First-principles data

PET-MAD-S 1.6 (machine-learned potential) gives the Pt-Cu-Al compound Pt2CuAl (space group I4/mmm, No. 139) a frequency of the lowest Γ-point optical mode (negative values denote imaginary frequencies) of 84.33 cm-1.